First-principles data

Q: What does HISS give for diyttrium carbide (Y<sub>2</sub>C) [Cmcm] (remark: doubtful: it includes the strain energy of another functional's geometry)?
A: The ΔE relative to R-3m is 99.63 meV per atom.

Q: What does HSE12s+SOC give for InGa<sub>2</sub>B<sub>2</sub>P<sub>5</sub> [R3m] (at a pressure of 1.5 GPa)?
A: The calculated lowest direct bandgap is 0.966 eV.

Task: estimate the DFT-PBEsol result for In<sub>2</sub>LuAlS<sub>6</sub> [R3].
Answer: heat of formation -1.05 eV atom⁻¹

Task: estimate the DFT (r2SCAN) result for Tl<sub>2</sub>PdCl<sub>3</sub>Br [Amm2] (-1.6% uniaxial deformation along [001]).
Answer: calculated VBM–CBM gap 1.09 eV

Q: What does DFT-PBEsol give for CsRb2AgF4 [Imm2]?
A: The electron effective mass is 0.63 m_e.

Q: What does evGW0@r²SCAN give for Cs2SbOF5 [I4mm]?
A: The calculated VBM–CBM gap is 7.24 eV.

Q: What does DFT (r2SCAN) give for strontium hafnate (SrHfO<sub>3</sub>) [Cmcm] (-1.5% biaxial strain parallel to (001))?
A: The ε(0) is 20.2.
As measured, unstrained SrHfO3 (Pnma) has a static permittivity of 28 (single crystal).

Task: estimate the r²SCAN+D3(BJ) result for titanium(IV) sulfide (TiS<sub>2</sub>) [P6<sub>3</sub>mc] ((0001) in-plane biaxial strain of +2.4%, no out-of-plane cell relaxation).
Answer: average distance from each atom to its closest neighbor 2.436 Å, smallest first-neighbour distance of sulfur 2.435 Å and longest S bond length in the first coordination shell 2.438 Å

Task: estimate the MACE-MPA-0 (machine-learned potential) result for Sr2AuP [R-3m].
Answer: lowest zone-center optical phonon frequency (negative if imaginary) 60.92 cm⁻¹

Task: estimate the DFT-PBEsol result for CsZnCdBO<sub>3</sub>Cl<sub>2</sub> [R3].
Answer: hole effective mass m<sub>h</sub>* harmonically averaged over directions 2.347 m_e, isotropic shear modulus μ (Hill approximation) 10.57 GPa, Hill Young's modulus E<sub>H</sub> 28.37 GPa, maximum zone-centre phonon frequency ω<sub>max</sub> of the modelled cell 1231 cm⁻¹, mixing enthalpy with respect to R32 CsZn<sub>2</sub>BO<sub>3</sub>Cl<sub>2</sub> and R32 CsCd<sub>2</sub>BO<sub>3</sub>Cl<sub>2</sub> -1.233 meV per atom and polycrystalline Poisson's ratio ν (Hill average) 0.342

Task: estimate the hybrid DFT (HSE06) result for Rb2ZnF6 [Fm-3m] (on the lattice of Rb2HgF6) (remark: doubtful: the run may have ended in a false, metastable or unconverged electronic or spin state; without LO-TO splitting).
Answer: maximum zone-center phonon frequency (no LO-TO splitting) 480 cm⁻¹

Q: What does hybrid DFT (HSE06) give for BaAl<sub>2</sub>Sn<sub>2</sub> [I4/mmm] (remark: doubtful: it relaxed to a cell whose proportions differ from the given one's by over 8%)?
A: The calculated VBM–CBM gap is 0.00 eV.

Task: estimate the hybrid DFT (HSE06) result for lithium metathioborate (LiBS<sub>2</sub>) [I-42d].
Answer: calculated VBM–CBM gap 3.40 eV

Task: estimate the DFT (r2SCAN) result for Zr2Mo2CN3 [Cmmm] (on the lattice of Zr2Nb2CN3).
Answer: D(E) averaged from about 0.2 eV below to about 0.2 eV above E<sub>F</sub> 0.529 states/eV per atom

Q: What does DFT (r2SCAN) give for AgCuIn<sub>2</sub>Te<sub>4</sub> [I-4] (at a pressure of 2 GPa) (remark: without LO-TO splitting)?
A: The maximum zone-center phonon frequency (no LO-TO splitting) is 182 cm⁻¹.

Task: estimate the DFT-PBEsol result for Zr<sub>3</sub>SiSe [Cmcm].
Answer: D(E) averaged from about 0.2 eV below to about 0.2 eV above E<sub>F</sub> 0.584 states/eV per atom

Task: estimate the DFT-PBEsol result for In<sub>3</sub>GaAl<sub>2</sub>As<sub>6</sub> [P3m1].
Answer: K<sub>0</sub> 62 GPa

Task: estimate the SevenNet-0 (machine-learned potential) result for WV<sub>2</sub>C<sub>2</sub> [R-3m].
Answer: K<sub>0</sub> 192 GPa

Task: estimate the DFT (r2SCAN) result for HgZn<sub>4</sub>STe<sub>4</sub> [R3m] (+0.5% uniaxial deformation along [1-100]).
Answer: volume per atom 28.0 Å3/atom

Task: estimate the PET-MAD-S 1.6+D3(BJ) (machine-learned potential) result for 1T-hafnium diselenide (-1.5% uniaxial deformation along [11-20]).
Answer: strain energy 2.022 meV per atom and uniaxial stress (tension positive) -1.740 GPa

Q: What does r²SCAN+rVV10 give for Sn3Te4 [R-3m]?
A: The calculated VBM–CBM gap is 0.00 eV.

Task: estimate the hybrid DFT (HSE06) result for Li<sub>2</sub>GeSe<sub>3</sub> [Imm2].
Answer: calculated VBM–CBM gap 1.53 eV

Q: What does hybrid DFT (HSE06) give for SnGe<sub>4</sub> [R3m] (+1.6% uniaxial deformation along [0001])?
A: The volume per atom is 25.6 Å3/atom.

Q: What does DFT-PBEsol give for NbVRuC [P-6m2]?
A: The single-crystal elastic constant C33 is 485.3 GPa, the single-crystal elastic constant C44 is 47.38 GPa, the polycrystalline Poisson's ratio ν (Hill average) is 0.361, the polycrystalline P-wave velocity is 6.539 km s⁻¹, the S-wave velocity of the polycrystalline material is 3.045 km s⁻¹ and the Θ<sub>D</sub> (elastic) is 442.0 K.